First-principles data

orthorhombic SnZrGe (space group Cmcm) by r2SCAN meta-GGA → density 7.59 g/cm³, energy above competing phases 99 meV/atom, cohesive energy 4.76 eV/atom, states at Fermi level 0.25 per eV per atom